We ran TM on the neutral aluminum vacancy (V<sub>Al</sub>) (site 3 of 3) in trigonal Ga<sub>3</sub>Al<sub>3</sub>P<sub>4</sub>As<sub>2</sub> (P3m1, no. 156) (48-atom supercell, elemental reference states) (remark: doubtful: it includes the strain energy of another functional's geometry) and found that its E<sub>form</sub> is 3.73 eV.
We ran r2SCAN on monoclinic Ta<sub>2</sub>W<sub>4</sub>GaB<sub>7</sub> (C2, no. 5) (remark: doubtful: the cell and its end members may not have kept one structure) and found that its mixing enthalpy with respect to Immm TaW<sub>2</sub>B<sub>4</sub> and Immm TaW<sub>2</sub>Ga<sub>4</sub> is 197.6 meV per atom.
We ran r2SCAN+rVV10 on a neutral F vacancy (site 1 of 3) in VB2F8 (C2/m) (33-atom cell, from the pure elements) (remark: doubtful: it includes the strain energy of another functional's geometry) and found that its E<sub>form</sub> is 6.41 eV.
We ran HSE06 on a sulfur atom occupying a tellurium lattice site (S<sub>Te</sub>) in orthorhombic Sc<sub>4</sub>As<sub>3</sub>Te (Cmmm, no. 65) (site fraction 1/4) and found that its N(E) within ~0.4 eV of E<sub>F</sub> is 0.224 states/eV per atom.
We ran PBEsol on a chlorine atom occupying an oxygen lattice site (Cl<sub>O</sub>) (next to 2 Mo) in tetragonal La<sub>2</sub>Mo<sub>2</sub>O<sub>7</sub> (I4<sub>1</sub>/amd, no. 141) (site fraction 1/28) and found that its N(E) within ~0.4 eV of E<sub>F</sub> is 0.296 states/eV per atom, its spin polarisation in the vicinity of the Fermi level is 66.27 %, its net μ<sub>spin</sub> per cell is 16.98 μ_B and its maximum spin magnetic moment on a single atom is 1.330 μ_B.
We ran TM on tetragonal Sr<sub>2</sub>Pd<sub>2</sub>Ag (P4/mbm, no. 127) (remark: doubtful) and found that its N(E) within ~0.2 eV of E<sub>F</sub> is 0.505 states/eV per atom.
We ran PET-MAD-S 1.6 (machine-learned potential) on orthorhombic Pd<sub>6</sub>Au<sub>3</sub>In<sub>2</sub>Sb (Immm, no. 71) and found that its ΔH<sub>f</sub> is -0.42 eV/atom.
When the neutral selenium vacancy (V<sub>Se</sub>) (next to 2 Cd and 2 Zn) in rhombohedral Cd<sub>3</sub>Zn<sub>4</sub>Se<sub>7</sub> (R3, no. 146) (28-atom supercell, elemental reference states) is calculated with r2SCAN, the E<sub>form</sub> is 3.08 eV.